Calculated properties

PET-MAD-S 1.6+D3(BJ) (machine-learned potential) gives Hf3O8Ti [I-42m] a volume of 10.8 Å³/atom.